Simulation summary

| formula | space group | method | remark | result |
|---|---|---|---|---|
| In$_7$P$_6$Sb | R3m | PET-OMAD-S (machine-learned potential) | - | stiffness matrix element C44 21.42 GPa; VRH Poisson's ratio 0.314; H$_V$ (empirical estimate) 3.849 GPa; longitudinal wave velocity of the polycrystalline aggregate 4.355 km s⁻¹; transverse sound velocity v$_t$ of the polycrystalline aggregate 2.266 km s⁻¹; Debye temperature from elastic constants 253.1 K |
| ScAuO$_2$ | R$\bar{3}$m | PET-OMAD-S (machine-learned potential) | - | stiffness matrix element C44 14.92 GPa; VRH Poisson's ratio 0.380 |
| Cd$_2$MnTe$_3$ | P6$_3$mc | MACE-MPA-0 (machine-learned potential) | not the ground state | stiffness matrix element C44 10.10 GPa; VRH Poisson's ratio 0.352; longitudinal wave velocity of the polycrystalline aggregate 3.250 km s⁻¹; transverse sound velocity v$_t$ of the polycrystalline aggregate 1.553 km s⁻¹; Debye temperature from elastic constants 157.9 K |
| Li2MgZn | Fm-3m | HSE12s | - | stiffness matrix element C44 33.30 GPa; VRH Poisson's ratio 0.258 |
| AuGaTe2 | I-42d | DFT (PBEsol) | - | stiffness matrix element C44 27.69 GPa; VRH Poisson's ratio 0.334; longitudinal wave velocity of the polycrystalline aggregate 3.348 km s⁻¹; transverse sound velocity v$_t$ of the polycrystalline aggregate 1.673 km s⁻¹; Debye temperature from elastic constants 180.8 K |
| BaSrGa$_4$O$_8$ | P$\bar{3}$1m | MACE-MPA-0 (machine-learned potential) | - | stiffness matrix element C44 37.59 GPa; frequency of the highest optical mode at Γ in the computed cell 783.6 cm⁻¹; VRH Poisson's ratio 0.320; longitudinal wave velocity of the polycrystalline aggregate 5.219 km s⁻¹; transverse sound velocity v$_t$ of the polycrystalline aggregate 2.686 km s⁻¹; Debye temperature from elastic constants 361.8 K |
| LaPtGa$_3$ | I4mm | PET-OMAD-S (machine-learned potential) | - | stiffness matrix element C44 31.38 GPa; VRH Poisson's ratio 0.351; longitudinal wave velocity of the polycrystalline aggregate 3.763 km s⁻¹; transverse sound velocity v$_t$ of the polycrystalline aggregate 1.803 km s⁻¹; Debye temperature from elastic constants 224.2 K |
| KAsTe2 | R3m | PET-OMAD-S (machine-learned potential) | - | stiffness matrix element C44 16.78 GPa; VRH Poisson's ratio 0.297; longitudinal wave velocity of the polycrystalline aggregate 3.190 km s⁻¹; transverse sound velocity v$_t$ of the polycrystalline aggregate 1.714 km s⁻¹; Debye temperature from elastic constants 180.3 K |